Calculated properties

Within PBEsol, a neutral Ga-on-P antisite (next to 4 In) in In3Ga2P2Sb3 (Cm) (30-atom cell) (remark: doubtful: the moment doesn't fit the electron count, so bands are partly filled on this k-mesh) is found to have a net spin moment of the cell of 0.523 μB and a largest spin moment on one atom of 0.061 μB.

Within r2SCAN+rVV10, Pb_{In} in pyrochlore In2Si2O7 (1/8 substitution) (remark: doubtful: the moment doesn't fit the electron count, so bands are partly filled on this k-mesh) is found to have a net spin moment of the cell of 0.779 μB and a largest spin moment on one atom of 0.178 μB.